Computed values

DD-PBE0 on HSE06 geometries predicts that La on Hf's site next to Mg on Hf's site in HfO2 (Pca21) (charge 0, spin 1/2, about C1 symmetry, nucleus: O with 2 Hf at 2.11 to 2.17 Å and 1 Mg at 2.46 Å, with the most spin) (remark: the electron may be partly the host's own) has an a_iso(¹⁷O) of -41.3 MHz, a ¹⁷O anisotropic HFCC A_aniso (A∥ = A_iso + 2A_aniso) of -118 MHz, an eQV_zz/h at the ¹⁷O nucleus of -13.3 MHz and an atomic spin population (Voronoi partitioning) of 0.773 electrons.
r2SCAN meta-GGA gives a Zn atom (bonded to 5 O; to 6 O without the defect; 2.38 Å from the defect) at an O vacancy (charge +2; the missing O was bonded to 2 In and 2 Zn; nearest metals Zn at 2.1 Å, In at 2.3 Å, In at 2.3 Å, Zn at 2.4 Å and Zn at 3.5 Å) in amorphous multicomponent oxide with In, Ga and Zn cations in a mole ratio of 2:1:3 (remark: not checked against measurements; a learned potential made the glass; without the cell's charged background, about 0.2 eV higher per unit of positive charge; with the core hole its sign may differ) a Zn 1s binding energy shift without final-state effects, relative to the Zn average in the defect-free film of -0.31 eV and a ΔEB(Zn 1s, initial state) with respect to the same site in the defect-free cell of 0.57 eV.
harmonic transition-state theory on optB88-vdW//rev-vdW-DF2 predicts that the reaction Mo((CH3)3CN)2(N(CH3)2)2* → Mo((CH3)3CN)2(CH3NCH2)(N(CH3)2)* + H* on Mo(321) precovered with 7.8 O per nm² (1.67 nm² cell) (remark: the same calculation in rev-vdW-DF2 missed its lab check on clean surfaces' barriers; the layer rearranges into a higher form than its reference, and a lower one may exist; it may split as it lands; may be too fast, as any rise to the separated fragments isn't counted) has a log10 kf(200 °C) in s⁻¹ of 4.7, a log10 kf(300 °C) in s⁻¹ of 6.2 and a log10 kf(400 °C) in s⁻¹ of 7.3.
r2SCAN+rVV10//rev-vdW-DF2 predicts that CHCHCCHCHCHCO on Rh(100) (remark: the same calculation in rev-vdW-DF2 missed its lab check) has a formation energy referenced to gas-phase CH4, H2O and H2 of 6.17 eV.
r2SCAN meta-GGA gives a near-interface V_O plus H for SiO2 on Si(001) (interface model 3) (0.3 Å on the silicon side of interface no. 1) (remark: one site in one model; not checked against measurements) a hydrogen binding energy at εF = ε_VBM(Si), taking interstitial H at a depth of 8.3 Å in Si as the reference (positive when binding is favourable) of 1.12 eV, an energy required to move the bound H to an interstitial site 8.3 Å into the Si when the Fermi level lies at mid-gap of Si of 1.12 eV and a binding energy relative to interstitial H at a depth of 8.3 Å in the Si (positive if bound) with the Fermi level at the Si conduction band minimum of 1.14 eV.
rev-vdW-DF2 predicts that the band of the Ga-N stretch of NH bonded to Ga and Hf (mixed with the Ga-N stretch of NH2 bonded to Ga and Hf; one mode per cell) at the reacting site after the step N-H* + HfCl4 → N-HfCl3* + HCl on GaN(10-10) passivated with one NH2 group on every outermost Ga and one H atom on every outermost N (cell area 1.0 nm²) (remark: the product may have lower forms) has an average interatomic distance in the bonds that stretch of 1.901 angstrom.
HISS + one-dimensional multiphonon theory with HSE06 coupling gives Bi on Y's site in cubic Y2O3 (Ia-3) (on the Y site with 6 O neighbours at a mean 2.28 Å, net spin 1 μB at charge -1 and 0 μB at charge -2, in a metastable form at charge -1) (remark: one charge is never the lowest (negative U); other routes probably dominate; such values missed their lab check badly, and real capture can be far faster) a σn (direct multiphonon, 300 K, q = -1) of 8.1e-18 cm².
harmonic transition-state theory on r2SCAN+rVV10//rev-vdW-DF2 predicts that the elementary step Ru(cymene)(chd)(ads) → Ru(cyclo[C(CH(CH3)2)CHCHC(CH2)CHCH])(chd)(ads) + H(ads) on Ru(0001) at a CO precoverage of 5.7 nm⁻² (1.59 nm² cell, chd: 1,3-cyclohexadiene, cymene: p-cymene) (remark: the same calculation in rev-vdW-DF2 missed its lab check on clean surfaces' barriers; any barrier to entering the layer is left out; may be too fast, as any rise to the separated fragments isn't counted) has a log10 of the reactive sticking probability at 300 °C, assuming no blocking by the layer of 0.0.
r2SCAN+rVV10 gives the etch step CHF3(g) → CF2 (near the surface, with no covalent bond to it) + F (on 1 Ti) + H (on 1 O), with the surface's Ti-O parted (CHF3 breaking its C-F bond) on anatase TiO2(001) without adsorbates (1.28 nm² surface cell) (remark: not checked against measurements; a higher saddle may lie on the way; other bonds change too; the saddle covers only a later part of the step; the surface is metastable, as it has a lower form) a forward activation barrier starting from the adsorbed reactant of 0.66 eV, a transition state energy with respect to the separated reactants of 0.07 eV and an overall activation barrier (maximum energy increase from any state to a subsequent one) of 0.66 eV.
DD-PBE0 gives oxygen vacancy in amorphous Al–Sn–Zn–O (Al:Sn:Zn = 1:2:4) (per-site values, averaged) (remark: a learned potential made the glass; not checked against measurements; in r2SCAN it would probably ionise first at most sites; a larger cell would probably lower r2SCAN's barrier at some sites) a minimum activation energy for a single vacancy jump, charge state 0 of 1.58 eV.
HISS gives a Si dangling bond (backed by three O) with added O near the interface of SiO2 on Si0.75Ge0.25(110) strained to Si (4.3 Å into the amorphous SiO2 from interface 2) (remark: one site in one model; the site was built around H, so may be tight; a lower structure may be missing; not checked against measurements) an E_pass (vs. O2 molecules, EF at Si0.75Ge0.25 midgap, exothermic if negative) of -2.89 eV and a passivation reaction energy (negative if exothermic) from H2O, releasing H2 (Fermi level at mid-gap of Si0.75Ge0.25) of -0.13 eV.
HSE06 ΔSCF on r2SCAN+rVV10 geometries predicts that an O atom (in C2H6AlO; bonded to H and Al; accepting an H bond from O) of the adsorbed product of the step O-AlEt2* + H2O → O-AlEt(OH)* + C2H6 (earlier: AlEt3 monomer binds at O-H and loses Et as C2H6) on amorphous InGaZnO4 with a surface OH density of 6.9 nm⁻² (surface concentration Γ = 0.86 nm⁻²) (remark: not checked against measurements; one small patch, and a learned potential made the glass; the surface is metastable, as it has a lower form; the product may have lower forms) has an O 1s BE shift from O with 2 bonded H neighbors in H2O vapor of -4.27 eV.
ωB97M-V/SMD//B3LYP-D4 predicts that TS2 for the aqueous acid hydrolysis of the Si-N bond in the SiF3-NHSiF3 silicon nitride cluster by H3O⁺ (3 further explicit waters, etchant at 1 mol/L, associative path; at this point: H transfer) has a Wiberg bond index (WBI) for the Si-N bond to the departing group of 0.72, an IAO-derived charge of the silicon center of 2.00 e and an IAO partial charge of the leaving nitrogen atom of -1.23 e.
G₀W₀@r2SCAN + r2SCAN relaxation energies gives Li on Y's site in YAl3N4 (Cm) (an ordered alloy) (remark: the host's gap may be too narrow; not converged with the cell's size; not checked against measurements) a (+2/+1) CTL above the VBM of 0.48 eV, a (+1/0) CTL above the VBM of 1.02 eV, a (0/−1) CTL above the VBM of 2.09 eV and a (−1/−2) CTL above the VBM of 2.09 eV.
DD-r2SCAN predicts that the H-F pair (H_i–F_O) in quartz (SiO2) (P3_221, #154) (total magnetic moment 1 μB for q = -1 and 0 μB for q = -2) (remark: it has rearranged away from the named sites; one charge is never the lowest (negative U); the pair isn't bound at some charges; such values missed their lab check) has a vertical luminescence energy for conduction-band electron capture, initial defect charge -1 of 0.13 eV, a Franck-Condon photoionization energy for electron release from charge -2 of 4.31 eV, a vertical emission energy for radiative hole capture at charge state -2 of 6.27 eV and a vertical optical ionization energy, hole to the valence band, initial charge state -1 of 10.46 eV.
HSE06 hybrid DFT gives Y on Zr's site next to interstitial H in HfZrO4 (Pc) (polar orthorhombic phase, Hf and Zr in alternate (001) planes, charge -1, spin 1/2, about C1 symmetry, nucleus: Zr with 7 O at 2.11 to 2.28 Å and 1 H at 2.50 Å, with the most spin) (remark: hardly checked against measurements for such a metal; this charge is never the stable one; much of the isotropic part may be the PAW potential's error; the isotropic part is numerically unsure by about 3 MHz; the orbital term is left out, and may be large; the isotropic part lacks core polarization) a ⁹¹Zr principal hyperfine coupling constant of smallest magnitude of 6.21 MHz, a ⁹¹Zr hyperfine interaction tensor eigenvalue of second-largest magnitude of 60.0 MHz and a ⁹¹Zr principal hyperfine coupling constant of largest magnitude of 63.2 MHz.
PW6B95-D3(BJ)//ωB97X-D3(BJ) gives the reactant complex of the gas-phase oxidative addition Rh(Me-amd)(CO) + CH3CH2I → Rh(Me-amd)(C2H5)I(CO) (singlet; Me-amd: N,N'-dimethylacetamidinate) (remark: not checked against measurements) a relative enthalpy ΔH at 298 K (isolated reactants taken as zero) of -108.0 kJ mol⁻¹.
r2SCAN-D4/SMD//B3LYP-D4 predicts that the aqueous-phase reaction Si(SiH3)(SnH3)(OH)-SiH3 + HF2⁻ (Si–Si cleavage, SiGeSn cluster model) (microsolvated by 3 extra waters, 1 mol/L etchant, associative route) (remark: this method missed its lab check; no saddle was found, so a constrained structure stands in for it) has a G(TS2) − G(separated reactants) for the Si–Si bond-breaking step at 25 °C of 70.3 kJ mol⁻¹.
rev-vdW-DF2 gives the reaction CH3CH2OH* → CH3CHOH* + H* on Ir(111) precovered with 7.8 CO per nm² (1.03 nm² cell) (remark: the layer rearranges into a higher form than its reference, and a lower one may exist) a breaking C-H bond distance at the TS of 1.52 angstrom, a magnitude of the imaginary frequency at the transition state in the rigid-slab approximation of 868 cm^-1, a Q_ads^TS (Bader, net) of 0.12 e and an E_ZPE(TS) − E_ZPE(IS) of -0.17 eV.
HSE06 hybrid DFT predicts that interstitial O near the interface of amorphous Al2O3 on amorphous InGaZnO4 (0.5 Å into the amorphous InGaZnO4 from interface 2, bonded to 1 O + 1 Zn at charge +2, bonded to 1 Al + 2 In + 1 Zn at charge -2, Fermi level at the VBM of amorphous InGaZnO4, against O2 molecules) (remark: one site in one model; not converged with the cell's size; its depth differs with its charge; not checked against measurements) has a defect formation energy in charge state -1 of 2.94 eV.
r2SCAN meta-GGA predicts that the vacancy-N pair (VP–NP) in GaP (in the q = -1 charge state) (remark: such values missed their lab check, which had only other elements; one k-point can split like atoms by about 0.3 eV) has an initial-state ΔBE(P 2p) vs. defect-free crystal (single atom at r = 4.8 Å from defect center) of -0.21 eV, an initial-state ΔBE(P 2p) vs. defect-free crystal (single atom at r = 4.9 Å from defect center) of -0.19 eV, an initial-state ΔBE(P 2p) vs. defect-free crystal (single atom at r = 5.0 Å from defect center) of -0.21 eV, an initial-state ΔBE(P 2p) vs. defect-free crystal (single atom at r = 5.1 Å from defect center) of -0.37 eV, an initial-state ΔBE(P 2p) vs. defect-free crystal (single atom at r = 5.2 Å from defect center) of -0.38 eV and an initial-state ΔBE(P 2p) vs. defect-free crystal (single atom at r = 5.7 Å from defect center) of -0.22 eV.
r2SCAN meta-GGA predicts that the vacancy-Se pair (VS–SeS) in molybdenite (MoS2) (P6_3/mmc, #194) (2H polytype, at the measured lattice, charge 0, atom: S with 3 Mo at 2.36 to 2.37 Å, 3.2 Å from the defect) has a ground-state q_Bader(S) of -0.65 e and a Bader charge difference Δq of S (defective minus pristine crystal) of -0.03 e.
HSE06 ΔSCF predicts that an O atom (bonded to 1 Si at 1.60 Å and 1 Ga at 1.82 Å with an angle of 126°; 2.5 Å from the defect's centre; 0.9 Å into the amorphous SiO2 from the interface at the Ga face (0001) of GaN) at a Ga dangling bond (backed by three N) with added OH (charge 0; 0.4 Å into the amorphous SiO2 from the interface at the Ga face (0001) of GaN) in a stack of slab of GaN with SiO2-covered polar faces (remark: atoms' shifts narrowly missed their lab check; one small model of the interface) has an O 1s core-level shift relative to the same atom in the defect-free structure of -0.55 eV.
DD-PBE0 on HSE06 geometries gives In on Ga's site next to a vacancy of Ga in β-Ga2O3 (C2/m) (charge -1, spin 1, on the Ga site with 4 O at a mean 1.84 Å and the Ga site with 6 O at a mean 2.00 Å, about Cs symmetry, nucleus: Ga with 6 O at 1.92 to 2.10 Å, 8.52 Å from the atom with the most spin, mean of 2 alike) (remark: the isotropic part lacks core polarization) a ⁶⁹Ga isotropic hyperfine coupling of -43.5 MHz and an axial hyperfine coupling constant b of ⁶⁹Ga (with A∥ = a + 2b) of -0.22 MHz.
HISS predicts that Cl at the O position (ClO) in m-ZrO2 (O site in a shell of 3 Zr, mean radius 2.09 Å, charge states +1 and 0 with net moments of 0 μB and 1 μB respectively) (remark: this method missed its lab check) has a (+1/0) CTL above the VBM of 5.59 eV and a (+1/0) CTL below the CBM of 0.54 eV.
ωB97M-V/SMD//B3LYP-D4 with no outer waters predicts that the aqueous [Pb(H3SiO4)(OH)(H2O)2] complex (seesaw, singlet, ligand bound by 1 O, protonated at O ×3; ligand, in any protonation state: silicate) has a Pb charge in Knizia's intrinsic atomic orbital scheme of 1.24 e, a Σq_IAO over the H3SiO4 ligand of -0.80 e, an average H2O ligand charge (IAO) of 0.07 e, a partial charge on the hydroxide ligand from intrinsic atomic orbital analysis of -0.58 e and a most positive IAO partial charge among the hydrogen atoms of 0.422 e.
HSE06 hybrid DFT predicts that near-interface C_O plus H in an a-Al2O3/a-InGaZn4O7 stack (at a depth of 0.3 Å in amorphous Al2O3 from interface 1) (remark: one site in one model; includes a wider rearrangement of the stack; not checked against measurements) has a binding energy of H relative to interstitial H at 6.9 Å into the amorphous InGaZn4O7, positive for bound, EF at the a-InGaZn4O7 CBM of 0.01 eV.
r2SCAN+rVV10 predicts that Be at the Cd position (BeCd) in greenockite (CdS) has a Bader charge of the Be atom in charge state 0 of 1.68 e.
rev-vdW-DF2 gives an ordered monolayer of the alcohol C18H38O (R-OH → RO* + ½ H2, R = octadecyl) on bare (111)-oriented aluminum surface (4.84 molecules/nm², 1 per cell) (remark: not checked against measurements) a substrate work function before coating of 4.32 eV.
HSE06 hybrid DFT predicts that the vacancy-Zn pair (VAs–ZnGa) in GaAs (charge -1, spin 1/2, about Cs symmetry, nucleus: Ga with 3 As at 2.51 to 2.64 Å and 1 Ga at 2.88 Å, 3.55 Å from the atom with the most spin, mean of 2 alike) (remark: this charge is never the stable one; the isotropic part lacks core polarization) has a ⁶⁹Ga isotropic hyperfine coupling of 243 MHz and an axial hyperfine coupling constant b of ⁶⁹Ga (with A∥ = a + 2b) of 8.70 MHz.
r2SCAN with half a core hole predicts that an O atom (neighbours In at 2.10 Å (which has 5 O), In at 2.15 Å (5 O), In at 2.21 Å (5 O), In at 2.52 Å (6 O); 2.56 Å from the defect) at an O vacancy (charge 0; the missing O was bonded to 3 In; nearest metals In at 1.5 Å, In at 2.1 Å, In at 2.5 Å, Zn at 2.8 Å and Zn at 3.3 Å) in amorphous multicomponent oxide with In, Ga and Zn cations in a mole ratio of 4:2:3 (1 eV line broadening, absolute energy scale set by the measured peak of ZnO) (remark: such values missed their lab check; a learned potential made the glass) has an E_onset (O K-edge, σ = 0.25 Mb) of 530.46 eV, a centroid energy of the O K-edge absorption spectrum between 528 and 548 eV of 538.42 eV, an E_peak (O K-edge XAS, peak 1 of 4) of 533.0 eV, an O K-edge XAS peak position (peak 2 of 4) of 536.8 eV, a hν at O K-edge XAS peak 3 of 4 of 540.1 eV and an oxygen K-edge absorption peak energy (4th of 4 peaks) of 545.5 eV.
HSE06-D3(BJ)//r2SCAN+rVV10 predicts that the etch step (*N)2(*NH)Si(NH2) + HF(g) + HF(g) → (*N)(*NH)SiF(NH2) + *NH + HF(g) (HF breaking the Si-N back bond (to *N), with a second HF as the proton's relay) on NH2/NH-terminated a-Si3N4 (4.3 NH2 nm⁻², 4.3 NH nm⁻²) (at the silicon atom originally bound to nitrogen at 1.71, 1.71, 1.81 and 1.85 Å, with the 1.81 Å bond being cleaved, 1.16 nm² slab model) (remark: r2SCAN+rVV10 missed its lab check on barriers; a higher saddle may lie on the way; a proton is already shared or passed in the adsorbed state; its edge-sharing tetrahedra may be unusually reactive; one patch of a glass that a learned potential made; one site of one small amorphous model; the surface is metastable, as it has a lower form) has an E(TS) − E(adsorbed reactants) of 1.66 eV.